1. hydroxylated monoclinic HfO2 (-111) facet with 2.3 terminal OH and 2.3 μ-OH groups per nm², Cl atom (bonded to Ta, and to Hf of the surface; Cl-Ta 2.53 Å, Cl-surface Hf 2.89 Å) of intact adsorbed TaCl5, adsorption density 0.76 nm⁻²: r2SCAN on r2SCAN+rVV10 geometries (remark: a bond of the surface opens) Bader charge of Cl (ground state) -0.66 e, Bader charge of Cl (with the core hole, counting its charge) 0.02 e, adsorbate's gain of Bader electrons with the core hole (which overstates the charge transfer) 0.16